First-principles data

With r²SCAN+D3(BJ), we obtain for a neutral vacant S site (site 4 of 4) in Cd$_2$MgS$_2$Se (Cm) (36-atom cell, from the pure elements) (remark: doubtful: it includes the strain energy of another functional's geometry) a defect formation energy of 3.8 eV.